a dielectric-dependent hybrid + SOC run on LaSc₀.₂₅Al₀.₇₅O₃/Sr₀.₅Ba₀.₅TiO₃ heterojunction on PbZr₀.₂₅Ge₀.₇₅O₃(001) (remark: this method failed a lab check: barrier for electrons) finished: electron barrier from the first layer into the second = -2.56 eV